Computed values

## sodium monophosphide (P2₁2₁2₁)
DFT (r2SCAN) results
remark: signs depend on the cell's orientation
second-harmonic coefficient (d14): -16.9 pm/V

## CuGaSnSe₄ (I4̄)
DFT (r2SCAN) results
remark: signs depend on the cell's orientation
second-harmonic coefficient (d14): -102 pm/V
second-harmonic coefficient (d31): 25.5 pm/V

## BaAg₂GeSeS₃ (P1)
DFT (r2SCAN) results
remark: signs depend on the cell's orientation
second-harmonic coefficient (d32): 1.84 pm/V
second-harmonic coefficient (d33): -1.72 pm/V
second-harmonic coefficient (d14): -0.43 pm/V
second-harmonic coefficient (d16): 0.38 pm/V

## Sr₃La₄O₉ (Cc)
DFT (r2SCAN) results
remark: signs depend on the cell's orientation
second-harmonic coefficient (d11): -1.96 pm/V
second-harmonic coefficient (d33): -0.73 pm/V
second-harmonic coefficient (d12): 0.31 pm/V
second-harmonic coefficient (d13): 0.20 pm/V
second-harmonic coefficient (d32): -0.18 pm/V
second-harmonic coefficient (d31): -0.11 pm/V

## Li₄Be₃(PO₄)₃Cl sodalite
DFT (r2SCAN) results
remark: signs depend on the cell's orientation
second-harmonic coefficient (d14): 0.46 pm/V

## BaAu₂GeSe₃S (P1)
DFT (r2SCAN) results
remark: signs depend on the cell's orientation
second-harmonic coefficient (d22): 3.35 pm/V
second-harmonic coefficient (d33): -2.52 pm/V
second-harmonic coefficient (d31): 1.65 pm/V
second-harmonic coefficient (d14): -0.26 pm/V

## Mg₂CdZnSe₄ (I4̄2m)
DFT (r2SCAN) results
remark: signs depend on the cell's orientation
second-harmonic coefficient (d14): -10.7 pm/V

## CdCN3H6I3 (Cc)
DFT (r2SCAN) results
remark: signs depend on the cell's orientation
second-harmonic coefficient (d33): -3.78 pm/V
second-harmonic coefficient (d32): 1.88 pm/V
second-harmonic coefficient (d31): 1.78 pm/V
second-harmonic coefficient (d11): 1.76 pm/V
second-harmonic coefficient (d13): -1.48 pm/V
second-harmonic coefficient (d12): 1.17 pm/V

## Ag₂CuPO₄ (P1)
DFT (r2SCAN) results
remark: signs depend on the cell's orientation
second-harmonic coefficient (d22): 76.2 pm/V
second-harmonic coefficient (d11): -36.2 pm/V
second-harmonic coefficient (d23): 33.5 pm/V
second-harmonic coefficient (d16): 31.1 pm/V
second-harmonic coefficient (d31): -19.9 pm/V
second-harmonic coefficient (d33): -19.5 pm/V

## Sr₂InSbS₅ (Cmc2₁)
DFT (r2SCAN) results
remark: signs depend on the cell's orientation
second-harmonic coefficient (d32): 4.66 pm/V
second-harmonic coefficient (d31): 3.74 pm/V
second-harmonic coefficient (d33): 3.65 pm/V

## defect chalcopyrite cadmium gallium telluride
DFT (r2SCAN) results
remark: signs depend on the cell's orientation
second-harmonic coefficient (d14): 92.6 pm/V
second-harmonic coefficient (d31): -22.3 pm/V

## Ba₂Ag₂TeSeF₂ (P4mm)
DFT (r2SCAN) results
remark: signs depend on the cell's orientation
second-harmonic coefficient (d31): 3.03 pm/V
second-harmonic coefficient (d33): 1.12 pm/V